First-principles data

Formula, Symmetry, Case, Functional, Remark, Surface energy per unit area [J/m^2], lab value
rhombohedral GaAl4P4As(11-20), "R3m, #160", slab thickness = 7.8 Å, LDA, doubtful: it includes the strain energy of another functional's geometry, 1.00, -
BaH2, Pnma, "(100) surface, 13.3 Å film", MACE-MPA-0 (machine-learned potential), -, 0.44, -
cubic LaO (lanthanum monoxide), "Fm-3m, #225", "(110) slab, slab thickness = 5.4 Å", PBEsol, -, 1.51, -
trigonal MgCdZnO3(11-20), "P3m1, #156", slab thickness = 4.7 Å, SevenNet-l3i5 (machine-learned potential), -, 1.20, -
rutile germania(001), -, slab thickness = 5.8 Å, PBEsol, doubtful, 1.48, -
tetragonal ZrTiC2(110), "P4/mmm, #123", slab thickness = 4.5 Å, PBE, -, 1.55, -
orthorhombic Al5P2As3(100), "Imm2, #44", slab thickness = 4.0 Å, PBE+D4, doubtful: it includes the strain energy of another functional's geometry, 0.88, -
NiTeSe, P3m1, "(11-20) surface, 5.6 Å film", r2SCAN, doubtful: it includes the strain energy of another functional's geometry, 0.67, -
orthorhombic HfTiN(100), "Pmn2_1, #31", slab thickness = 7.9 Å, PBE, -, 2.39, -
trigonal tellurium(0001), "P3_121, #152", slab thickness = 8.0 Å, PBEsol, -, 0.74, -
Ca2PdCd, Amm2, "(010) surface, 6.2 Å film", revPBE, doubtful: it includes the strain energy of another functional's geometry, 0.55, -
rhombohedral LiVO2(11-20), "R-3m, #166", slab thickness = 5.5 Å, PET-MAD-S 1.6 (machine-learned potential), -, 1.41, -
tetragonal Mg3Zn2O5(110), "I4/mmm, #139", slab thickness = 4.2 Å, rigid-ion Morse (force field), -, 1.05, -
beta-silicon nitride(0001), "P6_3/m, #176", slab thickness = 7.3 Å, revPBE+D3(BJ), doubtful: it includes the strain energy of another functional's geometry, 3.23, "Si3N4 (phase not stated): mean surface energy 1.8 J/m² (powder, clean, not oxidised)"
gamma-TiCu(001), "P4/nmm, #129", slab thickness = 17.5 Å, LDA, doubtful: it includes the strain energy of another functional's geometry, 3.14, -
tetragonal ScHfRu2(110), "P4/mmm, #123", slab thickness = 6.8 Å, PBEsol, doubtful: it includes the strain energy of another functional's geometry, 2.52, -